{"compound": "rhombohedral Ti3Ni4", "space_group": "R-3", "method": "r²SCAN", "heat of formation [eV per atom]": -0.41}
{"compound": "Mg10GeBi", "space_group": "C2", "system": "+0.8% biaxial strain in the (001) plane", "method": "AM05", "calculated electronic band gap [eV]": 0.00}
{"compound": "GeSb2S4", "system": "isolated sheet", "method": "HSE06", "remark": "doubtful: the step to a band edge, which was taken from another method's bands, may not hold here", "ionization potential (IP) [eV]": 5.10}
{"compound": "monoclinic Ge2SbPO", "space_group": "Cm", "system": "-1.5% biaxial strain in the (100) plane", "method": "PBEsol", "cell volume per atom [Å^3/atom]": 21.3}
{"compound": "monoclinic Ga2B3N3P2", "space_group": "Cm", "system": "at 5 GPa", "method": "GLLB-SC", "hole effective mass m_h* harmonically averaged over directions [m_e]": 0.406}
{"compound": "HfSiN2O", "space_group": "Cm", "method": "SevenNet-0 (machine-learned potential)", "remark": "without LO-TO splitting", "highest phonon wavenumber at q = 0 (without LO–TO splitting) [cm^-1]": 960}
{"compound": "orthorhombic RbCeOSe", "space_group": "Pmm2", "method": "MACE-MPA-0 (machine-learned potential)", "remark": "without LO-TO splitting", "highest phonon wavenumber at q = 0 (without LO–TO splitting) [cm^-1]": 272}
{"compound": "Sn2GeSi3N8", "space_group": "Pm", "method": "PBE0@PBE", "calculated E_g (direct) [eV]": 3.864}
{"compound": "monoclinic In2O3", "space_group": "C2/m", "system": "+1% biaxial strain in the (100) plane", "method": "r²SCAN", "average electron effective mass [m_e]": 0.18, "experimental value": "unstrained In2O3 (Ia-3): electron mass = 0.3 m_e (density-of-states)"}
{"compound": "YCl", "system": "isolated sheet", "method": "rSCAN", "work function φ [eV]": 4.58}
{"compound": "PbSnO2Se", "space_group": "I4mm", "system": "on the lattice of PbSnO2S", "method": "PBEsol", "nearest-neighbor distance averaged over all atoms [Å]": 2.363, "average distance from the Se site to its 12 nearest neighbors [Å]": 3.217}
{"compound": "fcc Co", "system": "+0.5% biaxial strain in the (110) plane", "method": "PBE", "crystallographic density D_x [g/cm^3]": 8.959, "nearest-neighbor distance averaged over all atoms [Å]": 2.477, "min. Co–1NN distance [Å]": 2.477, "largest Co–ligand distance in the first coordination shell [Å]": 2.497, "strain component in the direction normal to (110) [%]": -0.322, "experimental value": "unstrained Co (fcc, Fm-3m): density = 8.8 g/cm³ (298 K)"}